tetragonal NaZn<sub>2</sub>InTe<sub>4</sub> in I-42m, tetragonal
functional: HSEsol
remark: without LO-TO splitting
highest zone-center phonon frequency: 209 cm-1

cubic Zn<sub>2</sub>Ge<sub>3</sub>O<sub>8</sub> in P4<sub>3</sub>32, cubic
functional: r2SCAN meta-GGA
remark: without LO-TO splitting
highest zone-center phonon frequency: 774 cm-1